- Ge$_3$Si$_3$N$_8$ (Imm2), [100] axis strained uniaxially by -3%: PBE uniaxial stress (+ tensile, − compressive) -15.49 GPa
- 19H-carborundum, +4.5% axial strain along [0001] at fixed cross-section: PBEsol uniaxial stress (+ tensile, − compressive) 22.02 GPa
- Ba2SnTiO6 (Amm2), +3% uniaxial strain along [010], other dimensions held: PBEsol uniaxial stress (+ tensile, − compressive) 6.748 GPa
- Ti$_4$Co$_5$Ni (P4/mmm), [100] axis strained uniaxially by +1.6%: PBE uniaxial stress (+ tensile, − compressive) 1.873 GPa
- 2H-copper aluminum dioxide (P6$_3$/mmc), [0001] axis strained uniaxially by -1.5%: PBEsol (remark: doubtful) uniaxial stress (+ tensile, − compressive) -8.071 GPa
- Ru2Ni2CuAl5 (P2/m), +2.4% uniaxial strain along [001]: PBEsol (remark: doubtful) uniaxial stress (+ tensile, − compressive) 4.675 GPa
- Nb4C3Si (P63/mmc), -2% uniaxial strain along [0001]: PBEsol uniaxial stress (+ tensile, − compressive) -4.535 GPa
- RuCuAl$_4$ (P2$_1$/m), [001] axis strained uniaxially by -1.5%: PBEsol (remark: doubtful) uniaxial stress (+ tensile, − compressive) -1.842 GPa
- alpha-ytterbium(II) hydride, +2% axial strain along [100] at fixed cross-section: PBEsol (remark: doubtful) uniaxial stress (+ tensile, − compressive) 1.641 GPa
- Hf$_2$ZrTiO$_8$ (Pmm2), +3% axial strain along [100] at fixed cross-section: PBE uniaxial stress (+ tensile, − compressive) 8.720 GPa
- CdZn$_2$O$_3$ (Cm), +3% axial strain along [100] at fixed cross-section: PBEsol uniaxial stress (+ tensile, − compressive) 4.851 GPa
- BaLaGaO4 (I4mm), +3% uniaxial strain along [001]: PBE (remark: doubtful) uniaxial stress (+ tensile, − compressive) -0.583 GPa